DFT results

crystal  space group  system  method  remark  result  observed
SnPbSSe  -  sheet, +1.5% biaxial strain in its plane  LDA  doubtful  IP 4.10 eV  -
FeAlO3  R32  -  PBEsol  not the ground state  net magnetization 0.91 μ_B/atom  FeAlO3 (orthorhombic, Pna21): saturation moment per atom = 0.08 μB (powder, approximate, spontaneous magnetization per Fe)
SiGeO4  Cmmm  -  rigid-ion Morse (force field)  -  average volume per atom 8.9 Å3/atom  -
AuAlCl4  C2/m  under an applied pressure of 4 GPa  CHGNet 0.3.0+D3(BJ) (machine-learned potential)  -  average volume per atom 20.3 Å3/atom  -